Computed values

Task: estimate the r2SCAN meta-GGA result for monoclinic La2Hf2O7 (C2/m, #12).
Answer: theoretical E_gap 4.60 eV
When La2Hf2O7 (pyrochlore, Fd-3m) is measured, the optical gap is 5.55 eV (film, indirect, annealed at 950 C, transmittance Tauc plot).

Q: What does rev-vdW-DF2 give for HfIrRh2 (P4/mmm)?
A: The enthalpy of formation is -0.78 eV atom⁻¹.

Q: What does r²SCAN+SOC give for tetragonal AgHg2GaS4 (I-42m, #121)?
A: The cell volume per atom is 23.6 Å^3/atom.

Q: What does HSEsol+SOC give for Cd4S3Te (Cm) (-1% uniaxial strain along [100])?
A: The theoretical E_gap is 1.16 eV.

Task: estimate the PET-OMAD-S (machine-learned potential) result for monoclinic Ti5Al2 (C2/m, #12) (at a pressure of 3 GPa).
Answer: lowest ω_opt(Γ) (< 0 if imaginary) 164.0 cm^-1

Task: estimate the HSE06 hybrid DFT result for antiperovskite Mn4N (Pm-3m, #221) (+0.5% axial strain in the [001] direction) (remark: without LO-TO splitting).
Answer: maximum zone-center phonon frequency (no LO-TO splitting) 558 cm^-1

Task: estimate the DFT-LDA result for Ti2AlN MAX phase.
Answer: enthalpy of formation -1.42 eV atom⁻¹

Q: What does DFT-LDA give for orthorhombic Sc2S2Te (Immm, #71) (remark: without LO-TO splitting)?
A: The maximum zone-center phonon frequency (no LO-TO splitting) is 344 cm^-1.

Task: estimate the HSE06 hybrid DFT result for trigonal SnGe7C4 (P3m1, #156) (-0.5% axial strain in the [11-20] direction).
Answer: theoretical E_gap 0.00 eV

Q: What does r²SCAN+rVV10 give for BaMnCoP2 (I-4m2) (remark: doubtful: the cells may be in different spin or electronic states, so their differences needn't come from the stated change)?
A: The cell volume per atom is 17.7 Å^3/atom.

Q: What does DFT (PBEsol) give for hexagonal Mg5Si (P-62m, #189)?
A: The theoretical E_gap is 0.00 eV.

Task: estimate the GW (G0W0 from r²SCAN) result for BaAsO3 (Fm-3m).
Answer: theoretical direct band gap 2.801 eV